| Crystal | Space group | Theory | Result | observed |
|---|---|---|---|---|
| SnMgSeTe | No. 187 | rev-vdW-DF2 | density of states within about 0.2 eV of the Fermi energy 0.576 states/eV per atom | - |
| wurtzite MgSe | P63mc | PW91 | calculated band gap 2.6 eV | MgSe (zinc blende, F-43m): band gap = 4.05 eV (300 K) |